DFT results

We ran HSE06 on $\mathrm{P_{S}}$ (site 2 of 2) in Cd$_{5}$OS$_{4}$ (space group #119) (1/12 substitution) and found that its energy of substitution is 2.66 eV.
We ran r²SCAN+rVV10 on $\mathrm{Ca_{Ag}}$ in AgCu$_{2}$PS$_{4}$ (space group #31) (1/4 substitution) (remark: doubtful: it includes the strain energy of another functional's geometry) and found that its energy of substitution is -2.34 eV.
We ran HSE06 on $\mathrm{Cd_{Pd}}$ (site 3 of 3) in YPd$_{6}$Cu$_{6}$ (space group #12) (1/12 substitution) and found that its energy of substitution is 0.10 eV.
We ran PET-MAD-S 1.6 (machine-learned potential) on $\mathrm{Ag_{Pd}}$ (site 1 of 3) in La$_{2}$Pd$_{4}$Ge$_{3}$Si (space group #115) (1/16 substitution) and found that its energy of substitution is 1.07 eV.